DFT results

| Compound | Case | Functional | Remark | Average change in zirconium 3d binding energy from its perfect-crystal value for 2 atoms 2.7 Å from the defect center (initial-state approximation) [eV] | Zr 3d initial-state CLS (binding-energy scale, perfect-crystal reference) of one atom at a distance of 3.1 Å from the defect centre [eV] |
|---|---|---|---|---|---|
| monoclinic ZrO2 | Nb–C defect pair (Nb_Zr–C_O), charge state -1, at the O site coordinated by 4 Zr at 2.15–2.27 Å | DFT-r2SCAN | such values missed their lab check, which had only other elements | -0.61 | -0.46 |